DFT results

In₄Cs₄PoTe₃ (space group I4mm)
functional: r2SCAN
remark: doubtful: the gap is so narrow that the bands may be crossed or inverted
computed energy band gap: 0.07 eV

BiCu₂LiS₄ (space group I4̄2m)
functional: r2SCAN-L
computed energy band gap: 0.00 eV